compound, symmetry, method, result
TiAl3-type TaNi3, -, DFT-PBEsol, density of states within about 0.2 eV of the Fermi level 0.374 states/eV per atom; mean Fermi velocity 4.381 10⁵ m/s
orthorhombic AgMnSnSe4, Imma, DFT-PBEsol, density of states within about 0.4 eV of the Fermi level 0.388 states/eV per atom; spin polarisation near the Fermi level -12.43 %; largest spin moment on one atom 2.815 μB